formula, symmetry, system, theory, remark, work function φ [eV]
(100)-oriented UVC2 surface, "Pnma, No. 62", 11.0 Å film, r2SCAN, doubtful, 3.26